Simulation summary

| crystal | symmetry | system | functional | remark | result |
|---|---|---|---|---|---|
| low-density a-InGaZnO4 model with ρ = 5.24 g·cm⁻³ | - | O atom (neighbours Ga at 1.94 Å (which has 3 O), Zn at 1.95 Å (4 O), In at 2.04 Å (5 O); 2.61 Å from the defect) at an O vacancy holding one H (charge -1; as H on metal; the missing O was bonded to 2 Ga and 1 Zn; nearest metals Ga at 1.4 Å, Ga at 1.4 Å, Zn at 1.9 Å, Ga at 3.8 Å and In at 3.8 Å) | LAK on r2SCAN geometries | such values missed their lab check; a learned potential made the glass; metals trap two of the electrons, and in HSE06 such forms are almost never as stable as charge +1 | electric quadrupole coupling constant C_Q of the O-17 nucleus 4.88 MHz; EFG asymmetry parameter η 0.56 |
| low quartz (SiO2) | - | Sn–vacancy complex (Sn_Si–V_O), charge -1, spin 1/2, about C1 symmetry, nucleus: Sn with 3 O at 2.02 to 2.04 Å, part of the defect and with the most spin | PBEsol on HSE06 geometries | - | net unpaired spin inside the atomic Voronoi polyhedron 0.330 electrons |
| clean Ru(0001) | - | Cl atom (in ClGe; bonded to Ge) of reacted GeCl4 (split into ClGe (on Ru) and 3 × Cl (on Ru)), adsorbate coverage of 0.99 per nm² | r2SCAN ΔSCF on r2SCAN+rVV10 geometries | not checked against measurements; other products may be lower; a charge-transfer final state, so the main line may lie higher | BE(Cl 2p3/2) + Φ(adsorbate-free surface) − BE(Cl 2p3/2, Cl bonded to Ge in GeCl4 gas) -3.24 eV; final-state component ΔE_final of the Cl 2p3/2 shift from Cl bonded to Ge in GeCl4 gas, after addition of the work function of the surface without adsorbate -2.56 eV |
| bare Cu2O(111) | - | Hf atom (in Cl3Hf; bonded to 3 Cl, and to 2 O of the surface) of the adsorbed product of the step HfCl4 → HfCl3* + Cl*, coverage 0.81 per nm² | r2SCAN ΔSCF on r2SCAN+rVV10 geometries | not checked against measurements; another termination may be more stable; the surface is metastable, as it has a lower form; the product may have lower forms; less sure for a transition metal in a compound | Hf 4f7/2 initial-state shift vs. Hf bound to 4 Cl in HfCl4(g) -0.75 eV |
| RuAl | Pm-3m | free-standing 1.05 nm thick (110) film, 5 atomic layers, with 7.9 N atoms/nm² adsorbed in an ordered layer on the top face, 300 K, current along [001] | PBEsol on rescaled r2SCAN geometries | not checked against measurements; functionals differ widely on its moments | width-normalized ballistic conductance at ΔE_F = -0.2 eV 13.4 G₀/nm; width-normalized ballistic conductance at ΔE_F = -0.1 eV 12.5 G₀/nm; width-normalized ballistic conductance at ΔE_F = +0.1 eV 11.9 G₀/nm; width-normalized ballistic conductance at ΔE_F = +0.2 eV 9.84 G₀/nm |
| HfO2 in space group Pca2₁ (No. 29) | - | (001) film, +3% epitaxial strain | DFT (LDA) | not checked against measurements | unit-cell edge length a 5.338 angstrom; lattice constant b 5.127 angstrom; lattice constant c 4.907 angstrom |
| pristine p(2×2)-reconstructed Si(100) with buckled dimers | - | Al atom (in CH3AlCl; bonded to C and Cl, and to 2 Si of the surface) of reacted AlMe2Cl (split into CH3AlCl (on Si) and CH3 (on Si)), adsorbate coverage of 0.85 per nm² | r2SCAN ΔSCF on r2SCAN+rVV10 geometries | not checked against measurements; other products may be lower | Al 2p3/2 core-level shift with respect to Al bound to 2 C and Cl in gaseous dimethylaluminum chloride -2.58 eV; initial-state part of the Al 2p3/2 shift (relative to Al bonded to 2 C and Cl in gaseous AlMe2Cl) 0.16 eV; final-state (screening) part of the Al 2p3/2 shift (relative to Al bonded to 2 C and Cl in gaseous AlMe2Cl) -2.74 eV |
| clean Mo(110) | - | reaction MoCl5 → MoCl4* + Cl* at a full inhibitor layer of benzotriazole (bound by benzotriazole → C6H5N3*; 2.0 per nm²), supercell area of 1.54 nm² | optB88-vdW//r2SCAN+rVV10 | not checked against measurements; the inhibitors move aside, over an unknown barrier | E(adsorbed products) − E(separated reactants) -4.55 eV |
| amorphous Al2O3 bearing 7.2 OH groups per square nanometer | - | Al atom (bonded to 3 Cl, and to O of the surface) of intact adsorbed AlCl3, adsorbate coverage of 0.90 per nm² | r2SCAN ΔSCF on r2SCAN+rVV10 geometries | not checked against measurements; one small patch, and a learned potential made the glass; the surface is metastable, as it has a lower form; a bond of the surface opens | Al 2p3/2 core-level shift with respect to Al bound to 3 Cl atoms in gaseous AlCl3 -2.60 eV; Al 2p3/2 initial-state shift vs. Al bound to 3 Cl in AlCl3(g) -1.71 eV; final-state effect on the Al 2p3/2 core-electron binding energy shift from Al bonded to 3 Cl in gaseous AlCl3 -0.89 eV |
| unsupported (101) nanosheet comprising 8 cationic layers of orthorhombic Pca21-ZrO2 | - | polar c axis, bare surfaces | one-shot HSE06 on r2SCAN+rVV10 orbitals and geometries | not checked against measurements; includes the effect of the field from its faces' net charge; it may have no barrier to the lower form; only metastable | slab energy in excess of the bulk crystal divided by the total area of both surfaces 1.780 J m-2; total energy relative to the bulk m-phase (P21/c) 577.4 meV per cation |